Calculated properties

Within r²SCAN, rhombohedral GaPt6Ba2B [R-3m, No. 166] is found to have a Ba 5d projected DOS at the Fermi level (states/eV per Ba atom) of 0.25, a Pt 5d projected DOS at the Fermi level (states/eV per Pt atom) of 0.26, a Ga 4s projected DOS at the Fermi level (states/eV per Ga atom) of 0.049, a Ga 4p projected DOS at the Fermi level (states/eV per Ga atom) of 0.27 and a B 2p projected DOS at the Fermi level (states/eV per B atom) of 0.63.
monoclinic NpU2N6 [C2/m, No. 12] was studied in r²SCAN, where its magnetic polarization J equals 0.11 T.
monoclinic Ga3Zn2Mg2 [C2/m, No. 12] was studied in r²SCAN, where its volume-normalized absorption cross section of a small nanosphere in water (400–700 nm) equals 6.3 μm²/μm³ and its volume-normalized absorption cross section of a small nanosphere in water (700–1350 nm) equals 1.8 μm²/μm³.
Within r2SCAN+U, monoclinic PuLiO4 [P2_1/c, No. 14] is found to have a volume of 12.9 Å3/atom.
monoclinic CuSc2P4O14 [P2_1/c, No. 14] was studied in r2SCAN shifted to the HSE06 gap, where its lowest photon energy with direct absorption coefficient α_dir ≥ 1 μm⁻¹ equals 4.54 eV, its computed offset of the absorption onset above the band gap equals 0.40 eV, its lowest photon energy with direct absorption coefficient α_dir ≥ 10 μm⁻¹ equals 7.65 eV, its direct contribution to the absorption coefficient at 589 nm equals 0.00 per μm and its ideal PCE at 0.5 μm absorber thickness (direct transitions only) equals 0.0 %.
C20H28N6O6 [P-1] was studied in r2SCAN+rVV10, where its shear modulus equals 7.1 GPa, its E equals 18.4 GPa, its transverse contraction ratio equals 0.29, its ρ equals 1.47 g cm⁻³, its K equals 13.0 GPa and its universal anisotropy index (5G_V/GR + KV/KR − 6) equals 4.1.
Within r2SCAN+rVV10, rhombohedral VTi3S8 [R-3m, No. 166] is found to have an E_form of -1.37 eV per atom.
Within r²SCAN, Tl2ZrW3O12 [R-3m] is found to have a shortest W–O distance of 1.89 Å, a shortest Zr–O distance of 2.09 Å and a shortest Tl–O distance of 2.86 Å.